DFT results

compound	system	theory	mean bond length from Ge to F [Å]	mean bond length from Ge to hydroxide [Å]	mean bond length from Ge to water [Å]	number of hydrogen bonds donated to the outer waters	number of hydrogen bonds accepted from the outer waters
water-solvated [GeF₃(OH)(H₂O)₂] complex	singlet state, octahedral geometry	B3LYP-D4/C-PCM with 12 explicit outer waters	1.826	1.836	1.962	4	3